Computed values

Q: What does r2SCAN+D3(BJ)-ATM give for Br2O2Sr2Zn in C2/m?
A: The cell volume per atom is 21.6 Å3/atom.